Relaxed structures from a DFT study of these cases:
- atomic C on the Si-terminated MnP-type RhSi(011) surface; axes b < a < c, 1.3 C atoms/nm²
- subsurface interstitial C under the Si-terminated MnP-type RhSi(011) surface; axes b < a < c, 1.3 C atoms/nm²
- inward diffusion of C at the Si-terminated MnP-type RhSi(011) surface; axes b < a < c, 1.3 C atoms/nm²
- outward diffusion of C at the Si-terminated MnP-type RhSi(011) surface; axes b < a < c, 1.3 C atoms/nm²
- the transition state for diffusion of C into the Si-terminated MnP-type RhSi(011) surface; axes b < a < c, 1.3 C atoms/nm²

They can include metastable forms, forms that only their symmetry keeps from distorting, and reference structures, such as a clean host or a free molecule. Many lattices were held, and may come from another functional. Learned potentials proposed many of the starting structures, and made any amorphous part.

A slab (1 C, 32 Rh and 32 Si atoms), relaxed in rev-vdW-DF2 with the first 20 atoms held:
65
Lattice="9.0261 0 0 -2.1576 8.7645 0 0 0 23.6" pbc="T T F"
Si 0.008 1.305 5.5
Si 6.682 4.062 5.5
Si 3.442 5.688 5.5
Si 1.09 8.444 5.5
Rh -0.078 3.615 6.226
Rh 4.418 3.594 6.226
Rh -1.174 7.976 6.226
Rh 3.356 7.998 6.226
Rh 2.271 1.739 6.491
Rh 6.801 1.761 6.491
Rh 1.209 6.143 6.491
Rh 5.705 6.121 6.491
Si 4.537 1.292 7.217
Si 2.185 4.05 7.217
Si -1.054 5.675 7.217
Si 5.619 8.432 7.217
Si 1.077 0.468 8.293
Si 7.751 3.225 8.293
Si 4.511 4.85 8.293
Si 2.159 7.607 8.293
Rh -0.086 7.106 9.048
Rh 5.505 2.731 9.068
Rh 1.013 2.776 9.052
Rh 4.447 7.15 9.061
Rh 3.343 0.88 9.27
Rh 7.898 0.921 9.274
Rh 2.301 5.304 9.282
Rh 6.778 5.256 9.278
Si 5.626 0.448 9.993
Si 3.269 3.195 9.998
Si 0.031 4.83 10.014
Si 6.701 7.559 9.984
Si -0.217 2.385 11.105
Si 5.58 4.016 11.115
Si 3.221 6.75 11.108
Si -0.01 8.391 11.088
Rh 2.063 1.95 11.782
Rh 6.539 1.916 11.806
Rh 0.954 6.302 11.828
Rh 5.494 6.318 11.827
Rh 4.389 0.058 12.017
Rh 8.956 0.08 11.976
Rh 7.838 4.432 12.043
Rh 3.35 4.467 12.036
Si 4.53 8.381 12.727
Si 4.309 2.356 12.796
Si 1.091 3.998 12.787
Si -1.287 6.746 12.786
Si 0.975 1.429 13.92
Si 6.698 3.095 14.019
Si 4.328 5.846 14.003
Si 1.168 7.538 13.969
Rh 7.74 0.999 14.398
Rh 2.083 5.351 14.568
Rh 6.646 5.466 14.57
Rh 3.318 1.065 14.667
Rh 3.385 8.07 14.746
Rh -0.051 3.536 14.794
Rh 4.489 3.512 14.812
Rh -1.103 7.951 14.801
Si -0.14 5.846 15.324
C 5.143 1.471 15.402
Si 2.199 3.087 15.37
Si 5.62 7.529 15.387
Si 6.52 0.987 16.53

A slab (1 C, 32 Rh and 32 Si atoms), relaxed in rev-vdW-DF2 with the first 20 atoms held:
65
Lattice="9.0261 0 0 -2.1576 8.7645 0 0 0 23.6" pbc="T T F"
Si 0.008 1.305 5.5
Si 6.682 4.062 5.5
Si 3.442 5.688 5.5
Si 1.09 8.444 5.5
Rh -0.078 3.615 6.226
Rh 4.418 3.594 6.226
Rh -1.174 7.976 6.226
Rh 3.356 7.998 6.226
Rh 2.271 1.739 6.491
Rh 6.801 1.761 6.491
Rh 1.209 6.143 6.491
Rh 5.705 6.121 6.491
Si 4.537 1.292 7.217
Si 2.185 4.05 7.217
Si -1.054 5.675 7.217
Si 5.619 8.432 7.217
Si 1.077 0.468 8.293
Si 7.751 3.225 8.293
Si 4.511 4.85 8.293
Si 2.159 7.607 8.293
Rh 5.487 2.734 9.009
Rh -0.064 7.058 9.036
Rh 1.014 2.761 9.061
Rh 4.489 7.198 9.116
Rh 3.329 0.852 9.283
Rh 7.891 0.936 9.274
Rh 6.751 5.241 9.265
Rh 2.322 5.294 9.317
Si 6.794 7.554 9.866
Si 3.266 3.158 10.047
Si 5.582 0.511 10.052
Si 0.011 4.775 10.103
Si -0.094 2.255 11.147
Si 5.714 3.789 11.132
Si 0.074 8.198 11.139
Si 3.267 6.619 11.186
C 5.082 7.337 11.195
Rh 2.114 1.726 11.886
Rh 6.664 1.78 11.929
Rh 1.062 6.147 11.963
Rh 6.745 8.565 11.965
Rh 3.46 4.302 12.115
Rh 2.281 8.711 12.098
Rh -0.966 4.213 12.236
Rh 5.832 5.872 12.191
Si 4.397 2.213 12.935
Si 1.251 3.779 12.923
Si 4.495 8.352 12.906
Si -1.066 6.58 13.01
Si 1.128 1.14 14.044
Si 6.965 2.891 14.113
Si 1.375 7.263 14.119
Si 4.555 5.499 14.186
Rh 7.899 0.68 14.682
Rh 2.295 5.058 14.735
Rh 3.469 0.788 14.767
Rh 6.901 5.179 14.829
Rh 3.619 7.625 14.915
Rh 0.173 3.254 14.952
Rh 4.71 3.265 15.027
Rh -0.862 7.688 15.046
Si 5.708 1.18 15.481
Si 2.421 2.786 15.473
Si 0.115 5.559 15.519
Si 5.883 7.212 15.462

A slab (1 C, 32 Rh and 32 Si atoms), relaxed in rev-vdW-DF2 with the first 20 atoms held:
65
Lattice="9.0261 0 0 -2.1576 8.7645 0 0 0 23.6" pbc="T T F"
Si 0.008 1.305 5.5
Si 6.682 4.062 5.5
Si 3.442 5.688 5.5
Si 1.09 8.444 5.5
Rh -0.078 3.615 6.226
Rh 4.418 3.594 6.226
Rh -1.174 7.976 6.226
Rh 3.356 7.998 6.226
Rh 2.271 1.739 6.491
Rh 6.801 1.761 6.491
Rh 1.209 6.143 6.491
Rh 5.705 6.121 6.491
Si 4.537 1.292 7.217
Si 2.185 4.05 7.217
Si -1.054 5.675 7.217
Si 5.619 8.432 7.217
Si 1.077 0.468 8.293
Si 7.751 3.225 8.293
Si 4.511 4.85 8.293
Si 2.159 7.607 8.293
Rh 5.508 2.717 9.084
Rh 0.992 2.76 9.071
Rh -0.051 7.084 9.061
Rh 4.444 7.171 9.065
Rh 3.332 0.876 9.281
Rh 7.887 0.88 9.327
Rh 2.303 5.295 9.299
Rh 6.77 5.251 9.296
Si 3.264 3.185 10.04
Si 6.85 7.532 9.975
Si 5.584 0.466 10.123
Si 0.038 4.814 10.059
C 5.134 8.101 10.854
Si 5.614 3.977 11.148
Si 0.054 8.353 11.137
Si -0.162 2.397 11.161
Si 3.206 6.691 11.164
Rh 2.08 1.897 11.883
Rh 6.572 1.926 11.933
Rh 0.98 6.267 11.913
Rh 5.558 6.282 11.928
Rh 8.984 0.019 12.049
Rh 4.399 0.042 12.131
Rh 3.377 4.428 12.085
Rh 7.874 4.424 12.099
Si 4.484 8.362 12.84
Si 4.32 2.349 12.911
Si 1.117 3.951 12.883
Si -1.209 6.713 12.921
Si 1.007 1.353 14.043
Si 6.849 3.088 14.073
Si 4.434 5.721 14.067
Si 1.259 7.445 14.077
Rh 7.755 0.875 14.594
Rh 3.336 0.991 14.707
Rh 2.171 5.252 14.672
Rh 6.773 5.384 14.695
Rh 0.047 3.449 14.917
Rh 3.486 7.83 14.902
Rh -1.003 7.876 14.94
Rh 4.589 3.479 14.952
Si 5.577 1.377 15.428
Si 2.311 2.996 15.447
Si -0.025 5.765 15.448
Si 5.744 7.397 15.431
